Ag2Au9Sn [P4/mmm]; DFT (r2SCAN); EFG Vzz (Sn): 2.38 ×10²¹ V/m²; electric field gradient asymmetry η at the tin nucleus: 0.00